Calculated properties

SiCl₄(ads) → SiCl₃(ads) + Cl(ads) on tetragonal WSi₂(112) (Si termination, Cl precoverage 4.8 nm⁻²), 1.24 nm² surface supercell | rev-vdW-DF2 (remark: this method missed its lab check on clean surfaces' barriers; the barrier may be too high, as the path starts above the reactants' lowest state; the surface itself rearranges; the layer rearranges into a higher form than its reference, and a lower one may exist) | ETS − EIS, with the adsorbed reactant as initial state 1.67 eV | transition-state energy relative to the gas-phase reactant 1.42 eV
LaAlO₃ in the amorphous state, reaction Al-O + CH3OH → Al-OCH3 + H-O of one molecule with one Al-O bond, at one 1.81 Å bond picked as typical, with the attacked Al bonded to 4 O, and the leaving O to 2 Al and 2 La at angles of 94°, 97° and 158° to the bond, at the transition state | r2SCAN+rVV10 (remark: a learned potential made the glass; other bonds change too; the attacked bond doesn't fully break) | Bader charge on the attacked Al atom 2.47 e | partial charge (Bader) on the leaving O -1.54 e | net Bader charge on the reacting molecule's O -1.28 e | net Bader charge on the transferring H 0.63 e
Si(100)-(2×1), with one Cl on each dimer atom, C atom (in C4H11O3P; bonded to 2 H and 2 C; C-C 1.52 to 1.53 Å) of reacted BuPO3H2 (bonded to the surface, from which Cl came loose), coverage 0.42 per nm² | HSE06 ΔSCF on r2SCAN+rVV10 geometries (remark: not checked against measurements; other products may be lower) | core-level C 1s binding-energy shift (relative to C bonded to 2 H and 2 C in gaseous BuPO3H2, 1.52 and 1.52 Å from its heavy neighbours) -0.36 eV
wurtzite aluminium nitride, lithium on the aluminum site, charge 0, spin 1, about Cs symmetry, nucleus: Al with 4 N at 1.87 to 1.89 Å, 1.89 Å from the atom with the most spin, mean of 2 alike | DD-PBE0 on HSE06 geometries (remark: the isotropic part lacks core polarization) | ²⁷Al Fermi contact coupling A_iso -13.8 MHz | axial part b of the aluminum-27 hyperfine interaction (A∥ = A_iso + 2b) 0.62 MHz
Cl-terminated Ge(001)-(2×1), reaction SiH2Cl2(g) + Cl* → H* + SiHCl3(g) (exchange with a surface group; the two bonds swap partners) at a surface Sn atom next to Ge, surface cell area 2.56 nm² | transition-state theory on ωB97M-V//r2SCAN+rVV10 (remark: not checked against measurements) | log10(rate/s⁻¹) per free site from the gas at 1 Torr, 300 °C -9.5 | log10(rate/s⁻¹) per free site from the gas at 1 Torr, 400 °C -7.9 | log10(rate/s⁻¹) per free site from the gas at 1 Torr, 500 °C -6.8 | log10 of the surface reaction rate constant in s⁻¹, starting from the adsorbed state, at 300 °C -0.6 | log10 of the surface reaction rate constant in s⁻¹, starting from the adsorbed state, at 400 °C 1.2 | log10 of the surface reaction rate constant in s⁻¹, starting from the adsorbed state, at 500 °C 2.6
indium gallium oxide (amorphous, 1 In per 5 Ga), In atom (bonded to 6 O; 3.61 Å from the defect) at interstitial H (charge -1; as H on metal; nearest metals In at 1.7 Å, Ga at 2.3 Å, Ga at 2.7 Å, Ga at 2.9 Å and Ga at 3.0 Å) | r²SCAN (remark: not checked against measurements; a learned potential made the glass; usually not the lowest form at this charge; includes a lasting rearrangement of the glass; without the cell's charged background, about 0.2 eV higher per unit of positive charge; with the core hole its sign may differ) | In 1s BE shift (initial state only) vs. mean In BE of the defect-free film -0.29 eV | defect-induced initial-state shift in the In 1s binding energy of the same atom -0.28 eV
antiparallel bilayer of boron phosphide in Ab Cb stacking, registry given bottom first, anions in caps | rev-vdW-DF2 (remark: not checked against measurements) | energy relative to Ab Ba stacking -48.45 meV per unit cell | interlayer distance between facing atomic planes 3.592 Å | interlayer shear mode of rigid layers 34.1 cm^-1 | rigid-layer compressional mode frequency 72.7 cm^-1
indium zinc oxide (amorphous, 2 In per 1 Zn), O atom (bonded to 2 In and 1 Zn at 1.94 to 2.10 Å), defect-free, melt-quenched sample 3 | r²SCAN (remark: such values missed their lab check; a learned potential made the glass) | ¹⁷O C_Q 5.10 MHz | asymmetry parameter of the nuclear quadrupole interaction 0.42
gallium zinc oxide (amorphous, 1 Ga per 2 Zn), O atom (bonded to 1 Ga and 3 Zn; 3.72 Å from the defect) at interstitial H (charge +1; as a hydroxyl; nearest metals Zn at 2.3 Å, Zn at 2.5 Å, Ga at 2.6 Å, Zn at 2.8 Å and Ga at 2.9 Å) | LAK on r2SCAN geometries (remark: such values missed their lab check; a learned potential made the glass; includes a lasting rearrangement of the glass; the sign means little, as η is near 1) | ¹⁷O C_Q -2.36 MHz
β-phase Si₃N₄(0001) at coverages of 6.0 NH₂ nm⁻² and 6.0 NH nm⁻², reaction N-InMe(NH2)* + NH3 → N-In(NH2)2* + CH4 (co-reactant's ligand exchange; following N-H* + InMe3 → N-InMe2* + CH4 and then N-InMe2* + NH3 → N-InMe(NH2)* + CH4; the grafted In is bonded to one N and two NH2 of the surface), 1.50 nm² surface cell | HSE06-D3(BJ)//r2SCAN+rVV10 | computed pre-reaction bandgap of the thin slab with surface states included 4.12 eV | vacuum-referenced highest occupied level of the unreacted slab -5.06 eV | E_LUMO − E_vac of the slab before reaction -0.94 eV | computed band gap of the thin slab at the transition state (surface states included) 3.70 eV | computed gap between the highest occupied and lowest unoccupied levels of the reacted thin slab (surface states included, any gaseous product removed) 4.07 eV | slab HOMO energy vs. vacuum after reaction (any gas-phase product removed) -5.08 eV
uncovered (100) face of copper, F atom (in FN; bonded to N) of reacted NF3 (split into FN (on Cu) and 2 × F (on Cu)), surface coverage 0.99 nm⁻² | r2SCAN on r2SCAN+rVV10 geometries (remark: other products may be lower) | ground-state QTAIM charge of F -0.36 e | Bader charge on core-ionised F, counting the hole's positive charge 0.10 e | increase in the adsorbate's Bader electron population with the core hole (an overestimate of the charge transfer) 0.74
ceria (CeO2) [Fm-3m], Pt on Ce's site, with the pure elements as reservoirs | HSE06 (remark: a hybrid suits this metal reservoir poorly; not checked against measurements) | ΔHf (EF = E_VBM + Eg/2) 12.07 eV | energetically most favorable charge state, Fermi level halfway between VBM and CBM 0.00 e | formation energy E_f of the defect with charge +2 for a Fermi level at the top of the valence band 8.94 eV | formation energy E_f of the defect with charge 0 for a Fermi level at the top of the valence band 12.07 eV | formation energy E_f of the defect with charge -2 for a Fermi level at the top of the valence band 16.06 eV
Pt replacing Si near the interface of SiO₂ on Si(001), in the silicon, 3.6 Å away from interface 1 | HISS (remark: one site in one model; shallow levels aren't counted) | equilibrium charge state at EF = E_VBM of Si 1 e | q at EF = E_CBM of Si -1 e
gallium zinc oxide (amorphous, 1 Ga per 5 Zn), Zn atom (neighbours O at 1.92, 2.00 and 2.09 Å; H at 1.67 Å; nearest metal Zn at 2.87 Å; 1.67 Å from the defect) at an O vacancy holding two H (charge +2; as one H on metal and a hydroxyl; the missing O was bonded to 4 Zn; nearest metals Zn at 1.9 Å, Zn at 1.9 Å, Zn at 2.3 Å, Zn at 2.9 Å and Zn at 3.1 Å) | HSE06 on r2SCAN geometries (remark: such values missed their lab check; a learned potential made the glass) | QCC C_Q for Zn-67 19.7 MHz | asymmetry parameter of the nuclear quadrupole interaction 0.26
gas-phase ligand-exchange reaction ZrH₃Cl + BH₃ → ZrH₄ + BH₂Cl | ωB97X-D3(BJ) | Zr–Cl interatomic distance for the bond that reacts in the first reactant 2.31 Å | Mayer bond index for the Zr-Cl bond that reacts in the first reactant 1.12 | Zr Hirshfeld charge (first reactant) 0.70 e | d(B–H) of the reacting bond in the second reactant 1.20 Å | Mayer bond order (MBO) of the reactive B–H bond in the second reactant 0.98 | Hirshfeld charge of the boron atom in the second reactant 0.18 e
V_O–H complex near the interface of Al₂O₃ with Ga-terminated GaAs(001), 0.1 Å into the amorphous Al2O3 from interface 1, the upper cation-terminated (001) face of GaAs against Al2O3 | r²SCAN (remark: one site in one model; shallow levels aren't counted; includes a wider rearrangement of the stack; its depth differs with its charge) | thermodynamically stable charge state for EF at the GaAs valence band maximum 3 e | stable charge state at the CBM of GaAs 1 e
gaseous GeF2(OH), name: difluoro(hydroxo)germanium | G0W0@ωB97X-D3(BJ)//ωB97X-D3(BJ) (remark: not checked against measurements) | negative of the energy of occupied level 7 relative to vacuum, counted from the highest, degenerate levels grouped 15.4 eV | negative of the energy of occupied level 8 relative to vacuum, counted from the highest, degenerate levels grouped 15.7 eV | negative of the energy of occupied level 9 relative to vacuum, counted from the highest, degenerate levels grouped 16.2 eV | negative of the energy of occupied level 10 relative to vacuum, counted from the highest, degenerate levels grouped 16.8 eV | negative of the energy of occupied level 11 relative to vacuum, counted from the highest, degenerate levels grouped 17.5 eV | negative of the energy of occupied level 12 relative to vacuum, counted from the highest, degenerate levels grouped 17.8 eV
SiH₂I₂ on Ni/Si-terminated NiSi(111) with 1.9 Me-amd nm⁻² preadsorbed, 1.54 nm² cell, Me-amd: N,N'-dimethylacetamidinate | rev-vdW-DF2 (remark: a pose with a barely broken bond is lower; an adsorbed state may be short-lived; it may split as it lands; the search may have missed a lower arrangement of the layer) | net Bader charge of the adsorbate -0.06 e | ΔWF on adsorption 0.18 eV | ω_max of the adsorbate (harmonic) 2263 cm^-1
pristine (1̄11) facet of m-ZrO₂, surface O atom (bonded to H and 2 Zr; donating an H bond to I; 0.1 Å above the adsorbate-free surface's top heavy atom) beside reacted HI (split into I (on Zr) and H (on O)), surface coverage 0.75 nm⁻² | r2SCAN on r2SCAN+rVV10 geometries (remark: other products may be lower) | ground-state QTAIM charge of O -1.32 e | Bader charge on core-ionised O, counting the hole's positive charge -0.84 e
non-crystalline SiO₂ carrying 4.1 OH per nm² of surface, C atom (in C12H28HfO4; bonded to 3 H and C; one of 8 alike) of reacted Hf(OiPr)4 (split into C9H21HfO3 (on O) and C3H7O (on Si)), surface coverage 0.34 nm⁻² | r2SCAN on r2SCAN+rVV10 geometries (remark: one small patch, and a learned potential made the glass; the surface is metastable, as it has a lower form; other products may be lower) | ground-state QTAIM charge of C 0.04 e | Bader charge on core-ionised C, counting the hole's positive charge -1.11 e | increase in the adsorbate's Bader electron population with the core hole (an overestimate of the charge transfer) 0.07 | range of initial-state C 1s core-level shifts among like atoms (max − min) 0.95 eV
one Sc atom on free-standing pristine monolayer 1T-PtS2 | HSE06+rVV10 on r2SCAN+rVV10 geometries (remark: the same calculation in r2SCAN+rVV10 missed its lab check; at its deepest site the atom has taken the place of one Pt, which it pushed off) | adsorption energy at the most stable site, relative to the isolated atom (positive = bound) 5.77 eV
InF3(01-12), reaction In* + DME(g) → In(DME)* (DME = 1,2-dimethoxyethane) at a top In atom (originally bonded to 6 F), 1.17 nm² cell | HSE06-D3(BJ)//r2SCAN+rVV10 (remark: not checked against measurements) | reaction energy of the ligand's uptake -1.11 eV
beta-gallia [C2/m], lithium on the gallium site neighboring zinc on the gallium site, charge 0, spin 1/2, on the Ga site with 4 O at a mean 1.84 Å and the Ga site with 4 O at a mean 1.84 Å, about C1 symmetry, nucleus: Ga with 4 O at 1.82 to 1.87 Å, 1.87 Å from the atom with the most spin | PBEsol on HSE06 geometries | ⁶⁹Ga nuclear quadrupole coupling eQV_zz/h -16.0 MHz | Voronoi atomic spin population ρ -0.003 electrons
hexagonal TaN (tantalum mononitride) [P6̄2m], interstitial silver (Agᵢ) diffusion | HSE06 on r2SCAN geometries (remark: not checked against measurements; a hybrid on so coarse a k-mesh is unreliable in a metal) | migration energy in the (001) plane 3.27 eV
HfO₂:Y (Pca2₁, 6.25% cation-site substitution, 1.56% of O sites vacant for charge balance), biaxially strained (+1%) (001) film, single Hf₃₀Y₂O₆₃ SQS, coherent polarization reversal, O-crossing path through Pbcm (cation planes traversed) | r2SCAN+rVV10 | mean anion shift relative to the cation sublattice 0.714 Å | effective anion charge averaged over the switching path -2.06 e
wurtzite GaN [P63mc], As on N's site next to Zn on Ga's site, charge 0, spin 1/2, about Cs symmetry, nucleus: Ga with 3 N at 1.92 to 1.93 Å and 1 As at 2.29 Å, 2.29 Å from the atom with the most spin | DD-PBE0 on HSE06 geometries | ⁶⁹Ga nuclear quadrupole coupling eQV_zz/h 15.6 MHz | Voronoi atomic spin population ρ 0.011 electrons
C [Fd-3m], interstitial C, net spin 1 μB at charge -1 and 0 μB at charge -2, in a metastable form at charge -1 | DD-r2SCAN | (-1/-2) defect level above the top of the valence band 5.17 eV | (-1/-2) defect level below the bottom of the conduction band 0.41 eV
interstitial O in amorphous InGaZnO4 of low density (5.53 g/cm³), mean over sites | HISS + transition-state theory with r2SCAN prefactors (remark: a learned potential made the glass; not checked against measurements; it may sooner change its charge at some sites; a lower hop is often missed) | log₁₀(k/s⁻¹) for the lowest-barrier hop of the excess oxide ion, q = -2, 100 °C -2.1 | log₁₀(k/s⁻¹) for the lowest-barrier hop of the excess oxide ion, q = -2, 250 °C 2.2 | log₁₀(k/s⁻¹) for the lowest-barrier hop of the excess oxide ion, q = -2, 400 °C 4.6
Ga7AlAs8 [F-43m], interstitial C, an ordered alloy | r2SCAN with HSE06 band edges (remark: a lower state may be missing) | most positive stable charge 1 e | lowest thermodynamically stable charge state -1 e
gaseous Hf(NEtMe), name: (ethylmethylamido)hafnium | G0W0@ωB97X-D3(BJ)//ωB97X-D3(BJ) (remark: not checked against measurements) | negative of the energy of occupied level 7 relative to vacuum, counted from the highest, degenerate levels grouped 13.2 eV | negative of the energy of occupied level 8 relative to vacuum, counted from the highest, degenerate levels grouped 14.0 eV | negative of the energy of occupied level 9 relative to vacuum, counted from the highest, degenerate levels grouped 14.2 eV | negative of the energy of occupied level 10 relative to vacuum, counted from the highest, degenerate levels grouped 14.9 eV | negative of the energy of occupied level 11 relative to vacuum, counted from the highest, degenerate levels grouped 15.8 eV | negative of the energy of occupied level 12 relative to vacuum, counted from the highest, degenerate levels grouped 16.2 eV
rhombohedral barium titanium oxide, zirconium on the barium site | r2SCAN with HSE06 band edges (remark: a further charge may be stable) | most positive stable charge 2 e | lowest thermodynamically stable charge state 1 e
ordered Hf₀.₅Zr₀.₅O₂ [Pc], yttrium on the hafnium site neighboring a hydrogen interstitial, polar orthorhombic phase, Hf and Zr in alternate (001) planes, charge 0, atom: Y with 7 O at 2.15 to 2.34 Å, part of the defect | HSE06 ΔSCF on r2SCAN geometries (remark: such values missed their lab check, which had only other elements) | Y 3d BE shift referenced to the yttrium-on-hafnium defect with charge -1 0.27 eV